Calculated properties

1. intermetallic Y$_{5}$MgAl$_{3}$ (space group P6$_{3}$/mcm, hexagonal): DFT-r2SCAN net moment 0.0 μB per atom
2. InSi24As8 (space group P-3m1): DFT-r2SCAN share of the equilibrium shape on its main form of face 85 %, flatness of the equilibrium shape 10.94, elongation of the equilibrium shape 1
3. LiRuAl2 (space group Fm-3m), (110) surface: DFT-PBEsol work function 4.3 eV
4. Ni$_{8}$Zn$_{2}$N$_{3}$ (nickel zinc nitride) (space group Cmmm, orthorhombic), (0 1 0) slab, spin-unpolarized: DFT-r2SCAN work function 5.0 eV
5. Ti9O2N8 (space group C2/m): DFT-r2SCAN volume 10 Å³ per atom
6. W$_{6}$BaAsTe$_{7}$ (space group R3, rhombohedral): a learned potential, on a structure that the potential relaxed and DFT didn't volume by a learned potential, on a structure that it relaxed and DFT didn't 25.19 Å³ per atom, formation energy by a learned potential, on a structure that it relaxed and DFT didn't -0.236 eV per atom, energy above rivals by a learned potential, on a structure that it relaxed and DFT didn't 145 meV per atom
7. CuBe2AlS4 (space group Pmn21): DFT-r2SCAN calculated least direct gap 3.29 eV
8. Bi3NbO8 (space group P-1): DFT-r2SCAN energy of formation -1.7 eV per atom